[optB88-vdW] CaMgCu (P4/nmm), neutral Ca vacancy, 48-atom cell: density of states within about 0.4 eV of the Fermi level = 0.574 states/eV per atom
[MACE-MPA-0 (machine-learned potential)] MnVB6 (Cm): formation energy = -0.4 eV/atom
[GGA-PBEsol] tetragonal Ba4AgZn (P4/mmm), Al replacing Zn (Al(Zn)), 1 in 4 (remark: doubtful: the average over energy may be far from the value at the Fermi level itself, and can even change the other way): density of states within about 0.4 eV of the Fermi level = 1.011 states/eV per atom
[BEEF-vdW] hexagonal Zr5RuSb3 (P6_3/mcm), Si replacing Sb (Si(Sb)), 1 in 12: density of states within about 0.4 eV of the Fermi level = 0.707 states/eV per atom
[HSE] TiSiSb, thin (100)-oriented layer, about 9 Å thick (on the ordered crystal's own axes), with Hf for the outermost Ti: density of states within about 0.2 eV of the Fermi level = 0.503 states/eV per atom
[HISS] orthorhombic Ca6Zn5Sn (Immm), neutral C interstitial (C(i)), 24-atom cell: density of states within about 0.4 eV of the Fermi level = 0.371 states/eV per atom
[HSE] orthorhombic K2MnSe2 (Ibam), Zn replacing Mn (Zn(Mn)), 1 in 6 (remark: not the ground state): calculated widest gap near the Fermi level = 2.644 eV, calculated gap between filled and empty levels = 2.644 eV, net spin moment of the cell = 25 μB, largest spin moment on one atom = 4.510 μB
[r²SCAN] monoclinic Pt7Ni5 (P2/m), neutral Pt-site vacancy (V(Pt)) (next to 7 Ni and 5 Pt), 24-atom cell: mean outward shift of the defect site's first shell of neighbours = -0.044 Å, largest shift of a host atom = 0.165 Å